When the reaction O-In(NMe2)2* + H2O → O-In(NMe2)(OH)* + HNMe2 (co-reactant's ligand exchange; following O-H* + In(NMe2)3 → O-In(NMe2)2* + HNMe2; the grafted In is bonded to one O and one OH of the surface) on hydroxylated rutile SnO2(110) with 4.7 on-top OH and 4.7 bridging OH per square nanometre (1.29 nm² cell) is calculated with r²SCAN+rVV10 (remark: sensitive to the slab's thickness; the starting fragment isn't quite the equation's), the H-N distance at the transition state (a bond that the reaction forms) is 1.34 Å, the In-O distance at the transition state (a bond that the reaction forms) is 2.25 Å, the O-H distance at the transition state (a bond that the reaction breaks) is 1.19 Å, the In-N distance at the transition state (a bond that the reaction breaks) is 2.18 Å and the lower bound on the transition state's imaginary frequency is 942 cm-1.
We ran r²SCAN+rVV10 on the reaction N-AlEt2* + NH3 + NH3 → N-AlEt(NH2)* + C2H6 + NH3 (co-reactant's ligand exchange; following N-H* + AlEt3 → N-AlEt2* + C2H6; the grafted Al is bonded to one N and two NH2 of the surface) on β-Si3N4(0001) surface with 6.0 NH2/nm² and 6.0 NH/nm² (1.50 nm² cell) and found that its H-N distance at the transition state (a bond that the reaction forms) is 1.04 Å, its H-C distance at the transition state (a bond that the reaction forms) is 1.45 Å, its Al-N distance at the transition state (a bond that the reaction forms) is 1.87 Å, its N-H distance at the transition state (a bond that the reaction breaks, shorter of two) is 1.29 Å, its N-H distance at the transition state (a bond that the reaction breaks, longer of two) is 1.91 Å and its Al-C distance at the transition state (a bond that the reaction breaks) is 2.17 Å.
We ran r²SCAN+rVV10 on the reaction O-H* + (O)2Zr(NMe2)2* → (O)3Zr(NMe2)* + HNMe2 (later ligand exchange; following O-H* + Zr(NMe2)4 → O-Zr(NMe2)3* + HNMe2 and then O-H* + O-Zr(NMe2)3* → (O)2Zr(NMe2)2* + HNMe2; the grafted Zr is bonded to two O and one OH of the surface) on hydroxylated α-Al2O3(0001) surface with 15.3 nm⁻² of bridging OH (1.37 nm² cell) and found that its H-N distance at the transition state (a bond that the reaction forms) is 1.42 Å, its O-H distance at the transition state (a bond that the reaction breaks) is 1.12 Å, its Zr-N distance at the transition state (a bond that the reaction breaks) is 2.26 Å and its lower bound on the transition state's imaginary frequency is 479 cm-1.
When the reaction O-H* + Ta(NtBu)(NEt2)3 → O-Ta(NtBu)(NEt2)2* + HNEt2 (first ligand exchange) on hydroxylated (001) surface of monoclinic ZrO2, bearing 7.5 bridging OH groups per square nanometre (1.07 nm² cell) is calculated with r²SCAN+rVV10 (remark: crowded by its periodic images), the H-N distance at the transition state (a bond that the reaction forms) is 1.72 Å, the Ta-O distance at the transition state (a bond that the reaction forms) is 2.75 Å, the O-H distance at the transition state (a bond that the reaction breaks) is 1.03 Å, the Ta-N distance at the transition state (a bond that the reaction breaks) is 2.12 Å and the lower bound on the transition state's imaginary frequency is 24 cm-1.